First-principles data

Formula, System, Theory, "Nearest-neighbour distance d_NN of Er (neighbour: S), charge +1 [Å]", "Δr(Er) from the lattice site, q = +1 [Å]"
galena (lead sulfide), Pb-site Er, HSE06, 2.75, 0.00